First-principles data

Σ13(134) W grain boundary with H at interstitial site 2 by r²SCAN → energy of segregation per defect -0.98 eV, grain boundary energy 1.90 J m⁻², excess volume 0.349 Å, area-specific resistance 1.289 fΩ m²
P_Si in the film at the a-Ti0.50Si0.50/Si interface (sample 7, site 1, neighbors: 3 Ti, 2 Si) by r²SCAN → dopant-induced volume change 0.224 Å³, residual ΔE after dopant removal 0.00035 eV, unrecovered volume change after removing the dopant (magnitude) 0.058 Å³